{"formula": "ordered In0.25Ga0.75As", "sg": "#25", "xc": "PET-OMAD-S (machine-learned potential)", "volume [Å³ per atom]": 24.0}